Computed values

- pristine W(110) after an uptake of 4.7 H atoms nm⁻², recoil ejection of WH from the surface, whole WH group kicked away from the surface along its normal, ligands shared with neighbours included, 10 W-W, 1 W-H and 2 H-W surface bonds, W 1.11 Å below the topmost atom, 0.85 nm² slab cell at 0 K: DFT (r2SCAN) mean Bader charge on the bonded H neighbors before the kick -0.43 e, mean Bader charge on the bonded W neighbors before the kick 0.08 e